compound, space group, case, method, strain energy per atom [meV/atom], average in-plane stress (tensile positive) [GPa]
Ge2Sn3, R3m, "+4.5% biaxial strain in the (0001) plane, other dimensions held", HSE06, 43.54, 4.540